DFT results

Nb2W3Mo6 (No. 12) by r²SCAN => real part of the dielectric constant at a wavelength of 633 nm -3.3, imaginary part of the relative permittivity at 633 nm 29
Y2RuGa3 (P63/mmc) by r²SCAN => real part of the dielectric constant at a wavelength of 633 nm 3.1, imaginary part of the relative permittivity at 633 nm 20
TiTa3In2C2 (P3m1) by r²SCAN => real part of the dielectric constant at a wavelength of 633 nm 4.9, imaginary part of the relative permittivity at 633 nm 17
Pd12SnSb3 (No. 123) by r²SCAN => real part of the dielectric constant at a wavelength of 633 nm -7.7, imaginary part of the relative permittivity at 633 nm 36
Ce2NiO2Se2 (No. 115) by r²SCAN => real part of the dielectric constant at a wavelength of 633 nm 2.4, imaginary part of the relative permittivity at 633 nm 5.8
Zn2GaSn (I-42d) by r²SCAN => real part of the dielectric constant at a wavelength of 633 nm 3.6, imaginary part of the relative permittivity at 633 nm 53
Y2RuAg2 (No. 139) by r²SCAN => real part of the dielectric constant at a wavelength of 633 nm -3.2, imaginary part of the relative permittivity at 633 nm 16
Pd2P (No. 225) by r²SCAN => real part of the dielectric constant at a wavelength of 633 nm -6.2, imaginary part of the relative permittivity at 633 nm 6.8
BaMgSnSb2 (No. 36) by r²SCAN+rVV10 => real part of the dielectric constant at a wavelength of 633 nm 9.7, imaginary part of the relative permittivity at 633 nm 17
AuGeTe (No. 1) by r²SCAN+rVV10 => real part of the dielectric constant at a wavelength of 633 nm 11, imaginary part of the relative permittivity at 633 nm 21
Ba4RhCu2Zn (No. 187) by r²SCAN+rVV10 => real part of the dielectric constant at a wavelength of 633 nm -5.2, imaginary part of the relative permittivity at 633 nm 11
MgBi2 (No. 139) by r²SCAN+rVV10 => real part of the dielectric constant at a wavelength of 633 nm -6.1, imaginary part of the relative permittivity at 633 nm 13
Sc3ZnC4 (No. 71) by r²SCAN => real part of the dielectric constant at a wavelength of 633 nm 3.3, imaginary part of the relative permittivity at 633 nm 11
Ca4CuAu3 (No. 25) by r²SCAN => real part of the dielectric constant at a wavelength of 633 nm -4.4, imaginary part of the relative permittivity at 633 nm 8.9
ScAgAl2 (Pnma) by r²SCAN => real part of the dielectric constant at a wavelength of 633 nm -0.01, imaginary part of the relative permittivity at 633 nm 30
D023-VAl3 by r²SCAN => real part of the dielectric constant at a wavelength of 633 nm 8.7, imaginary part of the relative permittivity at 633 nm 25